RhNi$_3$Sc$_2$ (R$\bar{3}$m)
functional: r2SCAN meta-GGA
interband ε$_2$ at 3 eV: 12
interband ε$_2$ at 5 eV: 8.1

Zn$_2$FeSc$_3$ (P4/mmm)
functional: r2SCAN meta-GGA
interband ε$_2$ at 3 eV: 13
interband ε$_2$ at 5 eV: 7.8

Ti$_3$Hf$_2$MgN$_6$ (C2/m)
functional: r2SCAN meta-GGA
interband ε$_2$ at 3 eV: 4.1
interband ε$_2$ at 5 eV: 6.2

Sn$_3$Ca$_2$ (Cmce)
functional: r2SCAN meta-GGA
interband ε$_2$ at 0.5 eV: 48
interband ε$_2$ at 0.75 eV: 32
interband ε$_2$ at 1 eV: 23
interband ε$_2$ at 1.25 eV: 17
interband ε$_2$ at 1.5 eV: 17
interband ε$_2$ at 2 eV: 15

Zn5Ga2Al2 (Imma)
functional: r2SCAN meta-GGA
interband ε$_2$ at 0.5 eV: 176
interband ε$_2$ at 0.75 eV: 126
interband ε$_2$ at 1 eV: 80
interband ε$_2$ at 1.25 eV: 68
interband ε$_2$ at 1.5 eV: 60
interband ε$_2$ at 2 eV: 32

SnCu$_2$Hf$_2$ (Cmmm)
functional: r2SCAN meta-GGA
interband ε$_2$ at 3 eV: 14
interband ε$_2$ at 5 eV: 9.2

Ga$_3$IrSr$_4$ (Pmm2)
functional: r2SCAN meta-GGA
interband ε$_2$ at 0.5 eV: 44
interband ε$_2$ at 0.75 eV: 34
interband ε$_2$ at 1 eV: 28
interband ε$_2$ at 1.25 eV: 15
interband ε$_2$ at 1.5 eV: 15
interband ε$_2$ at 2 eV: 12

Ni$_4$ErP$_2$ (P4$_2$/mnm)
functional: r2SCAN meta-GGA
interband ε$_2$ at 3 eV: 9.8
interband ε$_2$ at 5 eV: 7.7

Ir$_3$Rh$_3$Hf$_2$ (Pmmm)
functional: r2SCAN meta-GGA
interband ε$_2$ at 0.5 eV: 38
interband ε$_2$ at 0.75 eV: 37
interband ε$_2$ at 1 eV: 43
interband ε$_2$ at 1.25 eV: 43
interband ε$_2$ at 1.5 eV: 30
interband ε$_2$ at 2 eV: 21

PdRh$_2$Ta (P4/mmm)
functional: r2SCAN meta-GGA
interband ε$_2$ at 3 eV: 33
interband ε$_2$ at 5 eV: 8.7

GaPd$_6$Sr$_2$P (R$\bar{3}$m)
functional: r2SCAN meta-GGA
interband ε$_2$ at 0.5 eV: 52
interband ε$_2$ at 0.75 eV: 55
interband ε$_2$ at 1 eV: 35
interband ε$_2$ at 1.25 eV: 26
interband ε$_2$ at 1.5 eV: 19
interband ε$_2$ at 2 eV: 16

GaPd$_2$YSi (P4/nmm)
functional: r2SCAN meta-GGA
interband ε$_2$ at 3 eV: 5.9
interband ε$_2$ at 5 eV: 7.4

Ga$_2$Ir$_2$CoMnTi$_2$ (P$\bar{4}$m2)
functional: r2SCAN meta-GGA
interband ε$_2$ at 3 eV: 25
interband ε$_2$ at 5 eV: 13

SnNi$_2$Y (P6$_3$/mmc)
functional: r2SCAN meta-GGA
interband ε$_2$ at 3 eV: 9.4
interband ε$_2$ at 5 eV: 9.1

GaPt$_6$Pd$_5$ (Immm)
functional: r2SCAN meta-GGA
interband ε$_2$ at 0.5 eV: 141
interband ε$_2$ at 0.75 eV: 79
interband ε$_2$ at 1 eV: 54
interband ε$_2$ at 1.25 eV: 41
interband ε$_2$ at 1.5 eV: 32
interband ε$_2$ at 2 eV: 20

PtRh$_3$La$_2$ (R$\bar{3}$m)
functional: r2SCAN meta-GGA
interband ε$_2$ at 3 eV: 18
interband ε$_2$ at 5 eV: 8.6